Calculated properties

We ran rev-vdW-DF2 on the reaction Rh(CH3C(O)CHC(CH2)O)(cod)* → Rh(cod)* + CH3C(O)CHC(CH2)O* on Rh(111) (cod: 1,5-cyclooctadiene) (remark: this method puts whole depositions too far uphill) and found that its reaction energy (each species adsorbed separately) is 0.01 eV.

When the etch step (*Ge)(*Si)(*SiH)SiH + F2(g) → (*Ge)(*SiH)SiHF + *SiF (F2 breaking the Si-Si back bond; Ge in place of one of the site's Si neighbours) on mono-H-terminated Si(100)-(2×1) (one H bonded to each dimer atom) (1.18 nm^2 surface supercell) is calculated with HSE06-D3(BJ)//r2SCAN+rVV10 (remark: not checked against measurements), the reaction energy (from the separated reactants to the product) is -6.73 eV.

We ran RPBE//rev-vdW-DF2 on CHOH(a) → COH(a) + H(a) on CoSi(100)-Co/Si (remark: not checked against measurements) and found that its reaction energy (each species adsorbed separately) is 0.48 eV.

We ran rev-vdW-DF2 on cyclo[CH(O)CHCHCHCHCH]_ad + O_ad → cyclo[CCHCH(O)CHCHCH]_ad + OH_ad on the (10-15) surface of Ru (remark: not checked against measurements) and found that its reaction energy (each species adsorbed separately) is 0.42 eV.